Within DFT-r2SCAN, the Ni-Rh compound NiRh₃ (Pmmm) is found to have a resistivity–mean free path product along the worst axis of 5.59 ×10⁻¹⁶ Ω m² and a current spin polarization of -22 %. the yttrium aluminum germanide Y₃AlGe₂ (Pnma) was studied in DFT-r2SCAN, where its Y 4d projected DOS at the Fermi level (states/eV per Y atom) equals 0.71, its Al 3p projected DOS at the Fermi level (states/eV per Al atom) equals 0.15, its Ge 4s projected DOS at the Fermi level (states/eV per Ge atom) equals 0.007 and its Ge 4p projected DOS at the Fermi level (states/eV per Ge atom) equals 0.099. the Sc-Cu-Au compound Sc₂CuAu (P4/mmm) was studied in DFT-r2SCAN, where its abs(CQ) for Cu equals 5.48 MHz and its highest Cu NQR frequency equals 2.74 MHz. Within r2SCAN+rVV10 shifted to the HSE06 gap, Bi1 Cu1 P2 Se6 (P3̄1c) is found to have a theoretical absorption onset energy minus bandgap of 0.12 eV, a direct absorption edge (α = 10 μm⁻¹) of 2.14 eV, a linear absorption coefficient (direct transitions, 589 nm) of 7.9 per μm and an ideal PCE at 0.5 μm absorber thickness (direct transitions only) of 24.4 %. B1 La2 Pd6 Si1 (R3̄m) was studied in DFT-r2SCAN, where its mean Bader atomic volume of lanthanum equals 20.9 Å^3, its mean Bader atomic volume of palladium equals 19.5 Å^3, its mean Bader atomic volume of silicon equals 15.4 Å^3 and its mean Bader atomic volume of boron equals 6.5 Å^3. the gallium protactinium vanadium oxide GaPaV₂O₈ (Cmmm) was studied in DFT-r2SCAN, where its magnitude of the V spin magnetic moment with spin-orbit coupling equals 0.75 μB. the Au-Al-Sn compound Au₄Al₃Sn (Pmm2) was studied in DFT-r2SCAN, where its optical reflectivity R at 450 nm equals 69 %, its optical reflectivity R at 550 nm equals 70 %, its optical reflectivity R at 633 nm equals 71 % and its optical reflectivity R at 650 nm equals 72 %. Within r2SCAN+U, F3 Mn2 O1 (Cmcm) is found to have a net magnetic moment μ of 1.50 μ_B/atom.